Calculated properties

Formula, Symmetry, System, Functional, Remark, Result
SrO2, C2/c, N on O's site, r2SCAN with HSE06 band edges, -, "zero-phonon line (ZPL) for hole capture at q = -1 3.11 eV; relaxation energy for hole capture in charge state -1 1.41 eV; average phonon energy ⟨ħω⟩ for hole trapping at a defect of charge -1 73 meV; lower-bound Huang-Rhys factor for capture of a hole by the defect with charge -1 19.3; ΔE_b (classical, nonradiative hole capture, q = -1) 0.51 eV; PL band maximum ħω_max for radiative capture of a VBM hole in charge state -1 1.70 eV"
Zn2Si2AsP3, #5, Si_Zn, r2SCAN with HSE06 band edges, -, "zero-phonon line (ZPL) for hole capture at q = +1 1.26 eV; relaxation energy for hole capture in charge state +1 0.30 eV; average phonon energy ⟨ħω⟩ for hole trapping at a defect of charge +1 37 meV; lower-bound Huang-Rhys factor for capture of a hole by the defect with charge +1 8.2; ΔE_b (classical, nonradiative hole capture, q = +1) 0.76 eV; PL band maximum ħω_max for radiative capture of a VBM hole in charge state +1 0.96 eV"
monoclinic AlNbO4, C2/m, interstitial H, r2SCAN with HSE06 band edges, -, "zero-phonon line (ZPL) for hole capture at q = 0 3.68 eV; relaxation energy for hole capture in charge state 0 0.91 eV; average phonon energy ⟨ħω⟩ for hole trapping at a defect of charge 0 90 meV; lower-bound Huang-Rhys factor for capture of a hole by the defect with charge 0 10.1; ΔE_b (classical, nonradiative hole capture, q = 0) 2.11 eV; PL band maximum ħω_max for radiative capture of a VBM hole in charge state 0 2.77 eV"
SrCaSi, Pnma, Si vacancy, r2SCAN with HSE06 band edges, further charges may be stable, "zero-phonon line (ZPL) for hole capture at q = +1 0.68 eV; relaxation energy for hole capture in charge state +1 0.16 eV; average phonon energy ⟨ħω⟩ for hole trapping at a defect of charge +1 23 meV; lower-bound Huang-Rhys factor for capture of a hole by the defect with charge +1 7.0; ΔE_b (classical, nonradiative hole capture, q = +1) 0.42 eV; PL band maximum ħω_max for radiative capture of a VBM hole in charge state +1 0.52 eV"